First-principles data

Compound  Symmetry  Method  Result  experimental value
MgFeGe2O6  P21/c  r2SCAN+U  energy above hull 18 meV/atom; density 4.61 g/cm³  -
TiIrAu  Cmcm  r2SCAN meta-GGA  states at Fermi level with spin-orbit coupling 0.40 per eV per atom  -
Ba$_2$AgAu$_3$  Fmmm  r2SCAN meta-GGA  states at Fermi level with spin-orbit coupling 0.35 per eV per atom  -
Fr$_2$NaTlF$_6$  Fm-3m  HSE06 hybrid DFT  theoretical band gap 5.51 eV  -
MgMn$_8$Si$_{10}$O$_{30}$  P1  r2SCAN+U  other spins edge below the valence band top 0.62 eV; other spins edge above the conduction band bottom 0.03 eV  -
MgPt$_9$Sn$_2$  P4/mmm  r2SCAN meta-GGA  colour CIELAB (L*) 84; colour CIELAB (a*) -3; colour CIELAB (b*) 2; colour CIELAB (C*) 4  -
CaLaGaAl  F-43m  r2SCAN meta-GGA  colour CIELAB (L*) 85; colour CIELAB (a*) -3; colour CIELAB (b*) -3; colour CIELAB (C*) 4  -
Ca$_2$Pt$_3$Ga$_5$  Ibam  r2SCAN meta-GGA  states at the Fermi level per eV per atom of its element (Ca 3d) 0.28; states at the Fermi level per eV per atom of its element (Pt 5d) 0.19; states at the Fermi level per eV per atom of its element (Ga 4s) 0.046; states at the Fermi level per eV per atom of its element (Ga 4p) 0.30  -
MnCoAlSi  Pmmm  r2SCAN meta-GGA  quadrupole coupling size (Co) 16.8 MHz; highest NQR line (Co) 3.58 MHz; field gradient Vzz (Al) 1.09 ×10²¹ V/m²; field gradient's asymmetry (Al) 0.66; quadrupole coupling size (Al) 3.86 MHz; highest NQR line (Al) 1.08 MHz  -
Sr$_2$GeF$_8$  C2/m  r2SCAN meta-GGA  nearest neighbours (Ge–F) 1.76 Å; nearest neighbours (Sr–F) 2.39 Å  -
KCm(NH2)4  C2/c  r2SCAN meta-GGA  net moment 0.00 μB per formula unit  -
CeYGa3  Cmcm  r2SCAN meta-GGA  mean Bader charge (Ce) 1.43 e; mean Bader charge (Y) 1.59 e; mean Bader charge (Ga) -1.01 e  -
C22H19CuN3O5S  P1  r2SCAN+rVV10  field gradient Vzz (Cu) -5.97 ×10²¹ V/m²; field gradient's asymmetry (Cu) 0.27; quadrupole coupling size (Cu) 31.8 MHz; highest NQR line (Cu) 16.1 MHz; field gradient Vzz (S) 0.89 ×10²¹ V/m²; field gradient's asymmetry (S) 0.56  -
příbramite (CuSbSe$_2$)  -  HSE06 hybrid DFT  theoretical band gap 1.21 eV  band gap = 1.09 eV
SrIrGeSi$_2$  I4mm  r2SCAN meta-GGA  elastic constant (C11) 159 GPa; elastic constant (C12) 74.2 GPa; elastic constant (C13) 77.5 GPa; elastic constant (C33) 192 GPa; elastic constant (C44) 53.7 GPa; elastic constant (C66) 55.6 GPa  -
Sc$_2$NiSn$_2$  C2/m  r2SCAN meta-GGA  states at the Fermi level per eV per atom of its element (Sc 3d) 1.20; states at the Fermi level per eV per atom of its element (Ni 3d) 0.54; states at the Fermi level per eV per atom of its element (Sn 5s) 0.025; states at the Fermi level per eV per atom of its element (Sn 5p) 0.28  -
CaSc$_4$Sb$_5$  Immm  r2SCAN+rVV10  elastic constant (C44) 19.9 GPa; elastic constant (C55) 63.8 GPa; elastic constant (C66) 19.5 GPa  -
Pd$_8$Bi  I4/mmm  r2SCAN meta-GGA  electrons per atom (filled shells, Pd 4d) 9.3; band centre from the Fermi level (filled shells, Pd 4d) -2.43 eV; electrons per atom (filled shells, Bi 6s) 1.7; band centre from the Fermi level (filled shells, Bi 6s) -11.43 eV; electrons per atom (filled shells, Bi 6p) 2.9; band centre from the Fermi level (filled shells, Bi 6p) -4.55 eV  -
Y2Pd4GaGe3  P-4m2  r2SCAN meta-GGA  width of hyperbolic range 0.00 eV; mean interband ε2 from 800 to 2500 nm 31  -
NdMnO$_4$  I4$_1$/amd  r2SCAN+U  volume 14.3 Å³ per atom  -
IrZn  C2/m  r2SCAN meta-GGA  interband ε2 (3 eV) 21; interband ε2 (5 eV) 6.3  -
Fr2RbH3  I4/mmm  r2SCAN+rVV10  volume 30.7 Å³ per atom  -
D022 VNi$_3$  -  r2SCAN meta-GGA  field gradient Vzz (V) 0.00 ×10²¹ V/m²  -
LaYAl$_4$  F-43m  r2SCAN meta-GGA  formation energy -0.53 eV per atom  -
C$_4$H$_7$N$_2$O$_3$PZn  P2$_1$2$_1$2$_1$  r2SCAN+rVV10  electrons per atom (filled shells, Zn 3d) 9.9; band centre from the valence band top (filled shells, Zn 3d) -3.99 eV; electrons per atom (filled shells, C 2p) 2.8; band centre from the valence band top (filled shells, C 2p) -4.77 eV; electrons per atom (filled shells, P 3p) 1.4; band centre from the valence band top (filled shells, P 3p) -5.19 eV  -
BaPdInGa  R3m  r2SCAN meta-GGA  mean Bader basin volume (Ba) 30.8 Å³; mean Bader basin volume (Pd) 25.4 Å³; mean Bader basin volume (In) 30.1 Å³; mean Bader basin volume (Ga) 21.7 Å³  -
PdAu$_6$Zn$_2$  C2/m  r2SCAN meta-GGA  volume 16.5 Å³ per atom  -
PtAu$_7$  Fm-3m  r2SCAN meta-GGA  states at Fermi level with spin-orbit coupling 0.29 per eV per atom  -
FeRh$_6$Pd  P4/mmm  r2SCAN meta-GGA  largest spin moment within a sphere 3.38 μB  -
Cu3MgCo4O12  Im-3  r2SCAN+U  nearest neighbours (Cu–O) 1.83 Å; nearest neighbours (Co–O) 1.88 Å; nearest neighbours (Mg–O) 2.47 Å  -
ThSe$_2$  Pnma  r2SCAN+rVV10 shifted to the HSE06 gap  refractive index at long wavelengths 3.08; electronic permittivity 9.51; refractive index at 589 nm 3.51; birefringence at long wavelengths 0.026; birefringence at 589 nm 0.082; onset of direct absorption at 1 per μm 2.13 eV  -
Ag2HgSiTe2Se2  C2  r2SCAN+rVV10  shear modulus 12.0 GPa; Young's modulus 32.2 GPa; Poisson ratio 0.35; density 6.44 g/cm³; hydrostatic bulk modulus 34.1 GPa; universal anisotropy index 0.92  -